Calculated properties

Compound; Space group; Functional; Remark; Self-trapping energy EST of a hole [eV]
CdGa4P4S; R3m; r2SCAN+rVV10; no self-trapped carrier was found; 0.00